Within r²SCAN, W at the Ir(111)/bcc Ta(110) coincidence interface (area per solute 0.77 nm², surface cell ratio 6:5, relative rotation 19.5°, residual Ta strain 0.8% / -1.3%) (remark: not checked against measurements; an idealized interface, with no sites tried inside the Ta; the conductor would break within itself first) is found to have a solute energy on the Ta cleavage surface minus that on a substitutional site in bulk Ir (negative means segregation) of 3.13 eV. Within r²SCAN, Mo at the Ir/TaN coincidence phase boundary, (111) plane of Ir against the Ta-terminated (0001) plane of WC-type TaN (A = 1.02 nm² per solute, coincidence lattice of 16:13 surface meshes, azimuthal rotation 13.9°, TaN strained by 2.7% and 2.7%) (remark: not checked against measurements; an idealized interface, with no sites tried inside the TaN; the host has moments that may be an artifact; the conductor would break within itself first) is found to have a surface segregation energy, substitutional solute in bulk Ir to the TaN fracture surface, negative if bound of 1.91 eV. Ru at the coincidence interface of Ir(111) with N-terminated TiN(111) (one solute atom per 1.02 nm², matched at 16:13 surface cells, rotated by 13.9°, TiN strained by 0.8% and 0.8%) was studied in r²SCAN (remark: not checked against measurements; an idealized interface, with no sites tried inside the TiN), where its free-surface segregation energy in iridium, solute on the Ir fracture surface, referenced to a bulk substitutional site (negative if bound) equals -1.18 eV.